Calculated properties

## CrPbO4 [Cmmm], +1% biaxial strain in the (001) plane, other dimensions held
GGA-PBEsol results
nearest-neighbor distance averaged over all atoms: 1.960 angstrom
shortest Pb nearest-neighbour distance: 2.146 angstrom
maximum distance from Pb to its first-shell neighbors: 2.236 angstrom

## Nb7Co6 [R-3m], +2% biaxial strain in the (0001) plane, other dimensions held
GGA-PBEsol results
nearest-neighbor distance averaged over all atoms: 2.542 angstrom
shortest Nb nearest-neighbour distance: 2.509 angstrom
maximum distance from Nb to its first-shell neighbors: 3.176 angstrom

## VNbO4 [I-4m2], -2.25% uniaxial strain along [001], other dimensions held
GGA-PBE results
nearest-neighbor distance averaged over all atoms: 1.979 angstrom
shortest O nearest-neighbour distance: 1.976 angstrom
maximum distance from O to its first-shell neighbors: 2.041 angstrom

## PbSnSeTe [P4/mmm], +2.4% shear strain between [110] and [001]
GGA-PBEsol results
nearest-neighbor distance averaged over all atoms: 3.100 angstrom
shortest Sn nearest-neighbour distance: 3.100 angstrom
maximum distance from Sn to its first-shell neighbors: 3.116 angstrom

## RbLaTiO4 [I4mm], -2.4% biaxial strain in the (100) plane, other dimensions held
GGA-PBEsol results
nearest-neighbor distance averaged over all atoms: 2.156 angstrom
shortest Ti nearest-neighbour distance: 1.731 angstrom
maximum distance from Ti to its first-shell neighbors: 1.928 angstrom

## NiCoMn2 [P4/mmm], sheared by +1.2% between the [100] and [001] axes
GGA-PBEsol results
nearest-neighbor distance averaged over all atoms: 2.448 angstrom
shortest Ni nearest-neighbour distance: 2.468 angstrom
maximum distance from Ni to its first-shell neighbors: 2.488 angstrom

## Al5PAs4 [I-4], -4.5% biaxial strain in the (001) plane, other dimensions held
GGA-PBEsol results
nearest-neighbor distance averaged over all atoms: 2.346 angstrom
shortest As nearest-neighbour distance: 2.383 angstrom
maximum distance from As to its first-shell neighbors: 2.386 angstrom

## MoCrTaC3 [P3m1], under biaxial strain of +2% in the (0001) plane, other dimensions fixed
GGA-PBE results
nearest-neighbor distance averaged over all atoms: 2.175 angstrom
shortest Mo nearest-neighbour distance: 2.208 angstrom
maximum distance from Mo to its first-shell neighbors: 2.226 angstrom

## AlIr [Pnma], at the lattice parameters of IrSi
r²SCAN results
nearest-neighbor distance averaged over all atoms: 2.458 angstrom
average of the 8 shortest interatomic distances from the Al site: 2.533 angstrom

## lithium niobite (NbLiO2), uniaxially strained by -3.6% along [0001], zero transverse strain
GGA-PBEsol results
nearest-neighbor distance averaged over all atoms: 2.071 angstrom
shortest Li nearest-neighbour distance: 2.057 angstrom
maximum distance from Li to its first-shell neighbors: 2.057 angstrom

## baddeleyite-type TiO2, under biaxial strain of +1.6% in the (001) plane, other dimensions fixed
GGA-PBEsol results
nearest-neighbor distance averaged over all atoms: 1.921 angstrom
shortest O nearest-neighbour distance: 1.881 angstrom
maximum distance from O to its first-shell neighbors: 2.259 angstrom

## ordered Mg0.5Zn0.5Ga2O4 [F-43m], at the lattice parameters of MgZnIn4O8
GGA-PBEsol results
nearest-neighbor distance averaged over all atoms: 2.118 angstrom
average of the 6 shortest interatomic distances from the Ga site: 2.116 angstrom

## In2Sb2S3Te2Se, sheet
GGA-PBEsol results
nearest-neighbor distance averaged over all atoms: 2.619 angstrom
thickness between the outermost atoms: 6.920 angstrom
unit-cell edge length a: 3.871 angstrom
b: 14.63 angstrom
average of the 5 shortest interatomic distances from the In site: 2.674 angstrom

## ordered PbS0.5Se0.5, ultrathin sheet, in-plane uniaxial ε = +2%, ⊥ shortest lattice translation, other dimensions kept constant
GGA-PBE results
nearest-neighbor distance averaged over all atoms: 2.757 angstrom
thickness between the outermost atoms: 2.803 angstrom
shortest S nearest-neighbour distance: 2.697 angstrom
maximum distance from S to its first-shell neighbors: 3.350 angstrom

## ordered Zr0.5Hf0.5Se1.5Te0.5, ultrathin sheet
GGA-PBEsol results
nearest-neighbor distance averaged over all atoms: 2.689 angstrom
thickness between the outermost atoms: 3.438 angstrom
unit-cell edge length a: 3.747 angstrom
b: 6.527 angstrom
average of the 6 shortest interatomic distances from the Hf site: 2.693 angstrom

## ordered Zr0.5Ti0.5SSe [P3m1], under biaxial strain of -3% in the (0001) plane, other dimensions fixed
PBE+D3(BJ) results
nearest-neighbor distance averaged over all atoms: 2.504 angstrom
shortest Zr nearest-neighbour distance: 2.505 angstrom
maximum distance from Zr to its first-shell neighbors: 2.650 angstrom

## Zr3CN2 [C2/m], at the lattice parameters of Ti3CN2
r²SCAN results
nearest-neighbor distance averaged over all atoms: 2.125 angstrom
average of the 6 shortest interatomic distances from the Zr site: 2.135 angstrom

## ordered ZnSe0.5Te0.5 [P3m1], sheared by +3% between the [11-20] and [1-100] axes
GGA-PBE results
nearest-neighbor distance averaged over all atoms: 2.531 angstrom
shortest Se nearest-neighbour distance: 2.486 angstrom
maximum distance from Se to its first-shell neighbors: 2.564 angstrom

## AlGa2N3 [P3m1], under biaxial strain of +2% in the (11-20) plane, other dimensions fixed
GGA-PBEsol results
nearest-neighbor distance averaged over all atoms: 1.943 angstrom
shortest Ga nearest-neighbour distance: 1.955 angstrom
maximum distance from Ga to its first-shell neighbors: 1.993 angstrom

## Pd3Ag3Sn2 [Pmm2], +3% biaxial strain in the (001) plane, other dimensions held
GGA-PBE results
nearest-neighbor distance averaged over all atoms: 2.875 angstrom
shortest Sn nearest-neighbour distance: 2.861 angstrom
maximum distance from Sn to its first-shell neighbors: 3.083 angstrom

## FeNiZnPb [P4mm], on the lattice of FeNiHgPb
GGA-PBEsol results
nearest-neighbor distance averaged over all atoms: 2.618 angstrom
average of the 8 shortest interatomic distances from the Zn site: 2.575 angstrom

## Mn3BN3 [P4/mmm], on the lattice of Zn3BN3
GGA-PBEsol results
nearest-neighbor distance averaged over all atoms: 1.830 angstrom
mean first-shell distance at the Mn site: 2.161 angstrom

## CsTe2O6 [R-3m], under biaxial strain of +2% in the (11-20) plane, other dimensions fixed
GGA-PBEsol results
nearest-neighbor distance averaged over all atoms: 2.108 angstrom
shortest O nearest-neighbour distance: 1.940 angstrom
maximum distance from O to its first-shell neighbors: 2.119 angstrom

## PdSrF4 [I4/mcm], at the lattice parameters of BaPdF4
GGA-PBE results
nearest-neighbor distance averaged over all atoms: 2.148 angstrom
average of the 8 shortest interatomic distances from the Sr site: 2.692 angstrom